DFT-PBEsol gives KInO2 [R-3m] (on the lattice of KLuO2) (remark: without LO-TO splitting) an ω_max(Γ) of 446 cm^-1.

DFT-r2SCAN predicts that GaAl2N3 [Cmc21] has a crystallographic density Dx of 4.274 g/cm^3, an average nearest-neighbor distance of 1.896 angstrom, a lattice parameter along the a axis of 9.393 angstrom, a lattice constant b of 5.420 angstrom, a c of 5.058 angstrom and an average nearest-neighbor distance at the 4-coordinate Ga site of 1.957 angstrom.